Calculated properties

aqueous conversion of [VF(OH)2(H2O)3] (octahedral, triplet) to [VF(OH)2(H2O)2] (trigonal bipyramidal, triplet), balanced by liquid water
functional: ωB97M-V/SMD//B3LYP-D4 with no outer waters
remark: not checked against measurements
standard Gibbs energy change at 25 °C: -5.4 kJ/mol

interstitial Ir in a-SiOₓ with stoichiometry parameter x = 1.5, charge +1, Fermi level at mid-gap, mean over cells' lowest sites
functional: PBEsol on r2SCAN geometries
remark: not checked against measurements; the glass is a bond-switching model; the glass settled further in some cells
solution energy (against bulk Ir): 1.68 eV
solution energy (against a free Ir atom): -6.69 eV

gallium mononitride (GaN), Cu substituting for Ga, neutral, 2 unpaired electrons, 1e20 defects/cm³, 300 K, relaxation-time approximation
functional: HSE06 (partly with r2SCAN force constants) + T-matrix and Boltzmann transport
remark: the same calculation in r2SCAN missed its lab check; leaves out scattering by the defect's spin or reorientation; rough, as its electronic state depends on the k-points
phonon frequency (below which 50% of the heat is carried): 2.2 THz
phonon mean free path (below which 50% of the heat is carried): 490 nm

gaseous GeF3(OH), name: trifluoro(hydroxy)germane
functional: binary-encounter-Bethe (BEB) theory on G0W0 levels//ωB97X-D3(BJ)
remark: not checked against measurements
electron energy at the peak of the ionization cross section: 108 eV